[HSE06] CuV2O6 in P-1, (110) surface, 9.6 Å film: IP = 9.21 eV